First-principles data

Task: estimate the HSE result for InGaPAs in Pmm2.
Answer: calculated E_g^dir 1.130 eV